Computed values

a vacuum-separated Hf₀.₅Zr₀.₅O₂ (001) slab containing 3 cation planes and constructed from the non-centrosymmetric orthorhombic structure (space group Pca2_1) (P along c, Hf and Zr ordered on alternate planes, 1×2 in-plane supercell, transfer of 1 O²⁻ per 53 Å² from the negative side to the positive side) was studied in r2SCAN+rVV10 (remark: not checked against measurements), where its energy of the crystal that it was cut from relative to the bulk monoclinic (P21/c) phase equals 39.3 meV per cation.

Within r2SCAN+rVV10, a top Cu atom (originally bonded to 3 Cl) carrying 1 SCH3 (the surface has 1 Cl fewer) on CuCl (110) (surface area of 1.60 nm² per cell) (remark: the whole slab distorted, so it may not be the real surface) is found to have a Bader charge of the Cu atom of 0.56 e, a total Bader charge of the ligands of -0.34 e, an outward displacement of the Cu atom of 0.15 Å, a length of the Cu atom's shortest bond to the surface of 2.24 Å and a number of the Cu atom's remaining bonds to the surface of 2.

CCCHCO/Rh(100) was studied in optB88-vdW//rev-vdW-DF2 (remark: the same calculation in rev-vdW-DF2 missed its lab check), where its formation energy (against CH4(g), H2O(g) and H2(g)) equals 4.87 eV.

Sc on Hf's site next to Y on Hf's site in monoclinic HfO2 (space group P21/c) (charge 0) was studied in r2SCAN meta-GGA (remark: such values missed their lab check), where its initial-state O 1s binding-energy shift from the perfect crystal (one atom 1.4 Å from the defect's centre) equals -0.36 eV, its initial-state O 1s binding-energy shift from the perfect crystal (one atom 1.5 Å from the defect's centre) equals -0.01 eV, its initial-state O 1s binding-energy shift from the perfect crystal (one atom 2.3 Å from the defect's centre) equals 2.42 eV, its initial-state O 1s binding-energy shift from the perfect crystal (one atom 2.8 Å from the defect's centre) equals 2.65 eV, its initial-state O 1s binding-energy shift from the perfect crystal (one atom 2.9 Å from the defect's centre) equals -0.17 eV and its initial-state O 1s binding-energy shift from the perfect crystal (one atom 3.0 Å from the defect's centre, the lower in value of 2 sorts there) equals -0.36 eV.

Within r2SCAN meta-GGA, an interstitial O2 molecule in amorphous In-Ga-Zn oxide (In:Ga:Zn = 2:1:2) (charge -2, as a peroxide ion, with O bonded to Zn at 2.04 Å, Ga at 2.09 Å, Ga at 2.22 Å, and O bonded to Zn at 1.95 Å, Zn at 2.06 Å) (remark: a learned potential made the glass) is found to have a O-O bond length of 1.472 Å, a highest harmonic wavenumber of the defect's atoms, with the host held of 880 cm-1 and a mean Bader charge of that O of -0.72 e.

Within LAK + defect scattering theory, a single additional Ir atom in CoSi₂ (cobalt disilicide) (space group Fm-3m) (on a Co site, having kicked out the Co atom) (remark: not checked against measurements; less reliable, as a host atom has left its site) is found to have a residual resistivity in the dilute limit of 7.87 μΩ cm per at.%.

Migration of the Mo interstitial in ZB gallium arsenide (path: the lowest for long-range travel, charge +2) was studied in r2SCAN meta-GGA (remark: a change of spin could lower the barrier; this method missed its lab check), where its migration volume (positive if pressure raises the barrier) equals 15.2 Å³, its slope of the migration barrier with tensile biaxial strain in the (001) plane (minimum over orientations) equals -89 meV/%, its slope of the migration barrier with tensile biaxial strain in the (001) plane (maximum over orientations) equals -58 meV/%, its slope of the migration barrier with tensile strain under uniaxial stress along [110] (minimum over orientations) equals -51 meV/% and its slope of the migration barrier with tensile strain under uniaxial stress along [110] (maximum over orientations) equals -13 meV/%.

Within PBEsol ΔSCF on r2SCAN+rVV10 geometries, a surface Ga atom (bonded to 3 N, and to Br of the adsorbate; 0.2 Å below the adsorbate-free surface's top heavy atom) beside intact adsorbed HBr on GaN(10-10) (clean surface) (θ = 1.01 nm⁻²) (remark: its lab check passed, but had no case like this; its calibration, in a metal, may not carry over; at best metastable, as a reacted form is lower) is found to have a core-level Ga 2p3/2 binding energy (from the vacuum level of the adsorbate-free surface, calibrated to one measured line) of 1122.03 eV.